Computed values

| compound | space group | case | theory | remark | result |
|---|---|---|---|---|---|
| Cd5SSe2Te2 | I4mm | - | vdW-DF-C09 | - | volume 24 Å³ per atom |
| NbRhPb | F4̄3m | - | PBEsol | doubtful | mean electronic relative permittivity 25.78; long-wavelength refractive index (mean over directions) 5.077 |
| Mg2Y3Al | P-3m1 | on the lattice of Mg2Y3In | r2SCAN | - | density of states within about 0.2 eV of the Fermi level 0.873 states/eV per atom; Drude plasma energy (mean over directions) 3.183 eV; Drude plasma energy (in the basal plane) 3.200 eV; Drude plasma energy (along c) 3.149 eV; resistivity times mean free path, ρλ (mean over directions) 18.50 10⁻¹⁶ Ω m²; resistivity times mean free path, ρλ (in the basal plane) 18.66 10⁻¹⁶ Ω m² |
| Cs₂Li₄BiSb | Pmm2 | - | r2SCAN | - | highest zone-centre vibration of the computed cell 389.8 cm⁻¹; energy of mixing from CsLi2Sb and CsLi2Bi in the Pmmn structure 0.759 meV/atom |
| Bi₄Sb₂S₃ | P3̄m1 | - | r2SCAN+D3(BJ) | - | theoretical band gap 0.6 eV |
| Cu₃AlGa₂O₆ | C2/m | - | r2SCAN | - | lowest optical phonon at the zone centre (negative if imaginary) 89.85 cm⁻¹ |
| CsKCa2P2 | P4mm | - | PBEsol | - | volume 32 Å³ per atom |
| CrCu₃Te₂Se₂ | Cmm2 | - | MS-B86bl | - | density of states within about 0.4 eV of the Fermi level 0.429 states/eV per atom; spin polarisation near the Fermi level 39.06 %; largest spin moment on one atom 1.926 μB; energy of mixing from CrCu3Se4 and CrCu3Te4 in the P-43m structure 2.96 meV/atom |
| Zn₃S₂Te | R3m | - | PBEsol | - | formation energy -0.6 eV per atom |
| Cu₂TeBr₆ | R3̄ | [11̄00] axis strained uniaxially by +1.2% | rev-vdW-DF2 | - | theoretical smallest direct gap 0.960 eV |
| Ga3PAs2 | I4/mmm | - | PBEsol | - | bulk modulus 87 GPa |
| BaRhIrGa2 | I-4m2 | - | PET-OMat-S (machine-learned potential) | - | shear modulus (Hill average) 36.77 GPa; Young's modulus (Hill average) 89.69 GPa; elastic constant C11 129.3 GPa; elastic constant C12 46.61 GPa; elastic constant C13 27.80 GPa; elastic constant C33 59.58 GPa |
| InB₂N₂P | I4̄m2 | - | WC | doubtful: the gap is so narrow that the bands may be crossed or inverted | theoretical smallest direct gap 0.034 eV |
| ThCr2Si2-type GdIr₂Si₂ | - | ε_biax = +2% in the (001) plane | LDA | - | density of states within about 0.4 eV of the Fermi level 0.336 states/eV per atom; largest spin moment on one atom 7.141 μB |
| nickel digermanide (NiGe₂) | Pnnm | - | PBEsol | - | formation energy -0.2 eV per atom |
| Ta₂CoAl₃ | R3̄m | [112̄0] axis strained uniaxially by +1% | SevenNet-l3i5 (machine-learned potential) | - | lowest optical phonon at the zone centre (negative if imaginary) 66.77 cm⁻¹ |